DFT results

Ta3W2Cr3N4 [P4mm] | PET-OMat-S (machine-learned potential) | formation enthalpy: -0.61 eV atom⁻¹
Li₂BaSrB₆S₁₂ [P1] | GGA-PBEsol (remark: doubtful: it includes the strain energy of another functional's geometry) | formation enthalpy: -0.91 eV atom⁻¹
YRe₂SiC [Cmcm] | PW91 (remark: doubtful: it includes the strain energy of another functional's geometry) | formation enthalpy: -0.50 eV atom⁻¹
In₅GaAl₂P₈ [Fmm2] | SevenNet-l3i5 (machine-learned potential) | formation enthalpy: -0.36 eV atom⁻¹
anti-CdI2-type Ag₂F | GGA-PBEsol | formation enthalpy: -0.67 eV atom⁻¹; vs experiment: formation enthalpy -0.727 eV/atom
AlIn₃Ga₂Se₆, 2D sheet | PET-OMat-S+D3(BJ) (machine-learned potential) | formation enthalpy: -0.48 eV atom⁻¹
In₅GaSb₆ [Cm] | GGA-PBEsol | formation enthalpy: -0.07 eV atom⁻¹
Pb₃SnS₄ [Cmmm] | SevenNet-0 (machine-learned potential) | formation enthalpy: -0.50 eV atom⁻¹
ZrTiNbN₃ [Imm2] | GGA-PBEsol | formation enthalpy: -1.69 eV atom⁻¹
PbSbAsO₆ [P312] | GGA-PBEsol (remark: doubtful: it includes the strain energy of another functional's geometry) | formation enthalpy: -1.36 eV atom⁻¹
La₃YAl₄O₁₂ [Im3̄m] | DFT-LDA (remark: doubtful: it includes the strain energy of another functional's geometry) | formation enthalpy: -3.62 eV atom⁻¹
In3GaS4 [Pm] | PET-OMat-S+D3(BJ) (machine-learned potential) | formation enthalpy: -0.62 eV atom⁻¹
In₂Ga₂AlP₅ [R3m] | DFT-LDA (remark: doubtful: it includes the strain energy of another functional's geometry) | formation enthalpy: -0.33 eV atom⁻¹
KAlF₄ [I4̄m2] | GGA-PBE | formation enthalpy: -3.22 eV atom⁻¹
ZrSiGeO₆ [P2] | GGA-PBE (remark: doubtful: it includes the strain energy of another functional's geometry) | formation enthalpy: -2.54 eV atom⁻¹
Sr2N [R-3m] | PET-MAD-S 1.6 (machine-learned potential) | formation enthalpy: -0.70 eV atom⁻¹
TaWN2 [P3m1] | PET-OMat-S (machine-learned potential) | formation enthalpy: -0.42 eV atom⁻¹
MoGeSi [I4mm] | GGA-PBEsol (remark: doubtful: it includes the strain energy of another functional's geometry) | formation enthalpy: -0.39 eV atom⁻¹
NaLiAl₂O₄ [C2/m] | SevenNet-0 (machine-learned potential) | formation enthalpy: -2.65 eV atom⁻¹
ordered Mg₀.₅Zn₀.₅O [P3m1] | MACE-MPA-0 (machine-learned potential) | formation enthalpy: -2.17 eV atom⁻¹
HfNi₂Si₂ [I4/mmm] | GGA-PBE | formation enthalpy: -0.75 eV atom⁻¹
K₄ZnAs₂ [R3̄m] | GGA-PBEsol | formation enthalpy: -0.42 eV atom⁻¹
brucite MgH2O2 [P-3m1], sheet, 1 layer | DFT-LDA (remark: doubtful: it includes the strain energy of another functional's geometry) | formation enthalpy: -1.94 eV atom⁻¹
Pt2Si [I4/mmm] | PET-OMat-S (machine-learned potential) | formation enthalpy: -0.72 eV atom⁻¹; vs experiment: formation enthalpy -213 kJ/mol (298 K)